When LaY3Se6(100) surface [P21/m, #11] (terminated by Se over Y, Se and Se, from the bulk band edges) is calculated with HSE06, the ionization potential is 5.36 eV.
When the (1-12) surface of YSc3(BO3)4 [P-1] (ending in 3 O over O, from the bulk band edges) is calculated with r2SCAN, the ionization potential is 7.27 eV.
We ran r2SCAN on the (10-10) surface of K4P2O7 [P63/mmc] (ending in 2 K (out of K2P2O) over 2 O, P2O (out of K2P2O) and 4 O, from the bulk band edges) and found that its ionization potential is 5.04 eV.
When LaTa3O9(010) surface [Pnma, #62] (terminated by half a plane of LaO3 over 2 O, from the bulk band edges) is calculated with r2SCAN, the ionization potential is 6.58 eV.